Calculated properties

According to r2SCAN on r2SCAN+rVV10 geometries, a C atom (in C2H6Si; bonded to 3 H and Si; one of 2 alike) of the adsorbed product of the step O-SiMe2(NMe2)* + H → O-SiMe2* + HNMe2 (earlier: SiMe2(NMe2)2 binds at O-H and loses NMe2 as HNMe2) on α-cristobalite SiO$_2$(101) slab with single (Q3) silanols at a coverage of 4.9 nm⁻² (adsorbed at a surface density of 0.61 × 10¹⁴ per cm²) (remark: the product may have lower forms) has an atoms-in-molecules (AIM) charge on C in the ground state of -0.77 e, a final-state Bader charge of C, including the core-hole charge of -1.43 e, an increase in the adsorbate's Bader electron population with the core hole (an overestimate of the charge transfer) of 0.12 and a range of initial-state C 1s core-level shifts among like atoms (max − min) of 0.08 eV.
According to r2SCAN on r2SCAN+rVV10 geometries, a C atom (bonded to H, O and 2 C) of intact adsorbed AlMe2(OiPr) on bare Ru(0001) (coverage 0.99 per nm²) (remark: at best metastable, as a reacted form is lower) has an atoms-in-molecules (AIM) charge on C in the ground state of 0.54 e, a final-state Bader charge of C, including the core-hole charge of -0.55 e and an increase in the adsorbate's Bader electron population with the core hole (an overestimate of the charge transfer) of 0.50.